With r2SCAN meta-GGA, we obtain for La4Pd12Si [Im-3m] an electron occupation of the 5d subshell per lanthanum atom of 2.0, a centre of gravity of the occupied La 5d states with respect to the Fermi energy of -3.42 eV, an electron occupation of the 4f subshell per lanthanum atom of 0.2, a centre of gravity of the occupied La 4f states with respect to the Fermi energy of -2.98 eV, an electron occupation of the 4d subshell per palladium atom of 9.3 and a centre of gravity of the occupied Pd 4d states with respect to the Fermi energy of -3.38 eV.

Calculations on CaPdAu3 [Cmcm] with r2SCAN meta-GGA yield an imaginary part of the interband dielectric function at 0.5 eV of 45, an imaginary part of the interband dielectric function at 0.75 eV of 33, an imaginary part of the interband dielectric function at 1 eV of 36, an imaginary part of the interband dielectric function at 1.25 eV of 26, an imaginary part of the interband dielectric function at 1.5 eV of 23 and an imaginary part of the interband dielectric function at 2 eV of 15.